| compound | method | remark | reaction energy (each species adsorbed separately) [eV] |
|---|---|---|---|
| the reaction AlHI* → AlH* + I* on Al/Ni-terminated NiAl(110) | RPBE//rev-vdW-DF2 | this method puts whole depositions too far uphill | 0.29 |